Task: estimate the PBEsol result for Zn₂Hg₄SeS₂Te₃ (Pm).
Answer: mixing energy relative to Hg₄Zn₂Se₃Te₃ and Hg₄Zn₂S₃Te₃ in the Pm structure -0.833 meV atom⁻¹